WTaTe₄ (space group Cm), free-standing 2D crystal, 1-layer-thick film by PBEsol => work function 4.8 eV
GaTi₂SeS₂ (space group C2) by MACE-MPA-0 (machine-learned potential) => volume 17 Å³/atom
Ta₅ZrC₆ (space group P3̄m1), neutral C vacancy (VC) (site 3 of 3), supercell of 36 atoms by PBE => density of states within about 0.4 eV of the Fermi level 0.302 states/eV per atom
Bi₂Sb₂Se₃Te₃ (space group Cm) by r²SCAN+rVV10 (remark: doubtful: the gap is so narrow that the bands may be inverted) => mean electron mass 0.23 m_e
ordered AlTe₀.₅Se₀.₅ (space group P6₃mc), Sb-on-Se substitution (SbSe), site fraction 1/8 by HSEsol => calculated widest gap near the Fermi level 0.808 eV, calculated gap between filled and empty levels 0.000 eV, net spin moment of the cell 0.995 μB, largest spin moment on one atom 0.215 μB
ordered GaP₀.₄Sb₀.₆ (space group Imm2) by PET-MAD-S 1.6 (machine-learned potential) => volume 25 Å³/atom
ZnCdBe₂Te₃Se (space group Cm) by PBEsol => lattice constant a 13.51 Å, lattice constant b 4.109 Å, lattice constant c 7.200 Å, density 5.532 g/cm³, mean distance to the nearest neighbour 2.407 Å, β of the conventional cell 99.00 °
InAlSc₄N₆ (space group C2) by PBE => density 4.978 g/cm³, mean distance to the nearest neighbour 2.182 Å, lattice constant a 5.508 Å, lattice constant b 9.542 Å, lattice constant c 5.467 Å, β of the conventional cell 109.6 °
ordered Hf₀.₅Zr₀.₅S₂ (space group C2/m), free-standing 2D crystal, 2-layer by PBE+D3(BJ) => electron affinity 5.3 eV
(112̄0) AlGa₂AsSb₂ surface (space group P3m1), 4.3-Å-thick slab by PBE => surface energy 0.4 J/m2
MoSSe (space group Cm), sheet, 1 layer by PBE+D3(BJ) => energy of formation -0.7 eV/atom
InAlSc₂N₄ (space group Pmm2) by PET-OMat-S+D3(BJ) (machine-learned potential) => volume 11 Å³/atom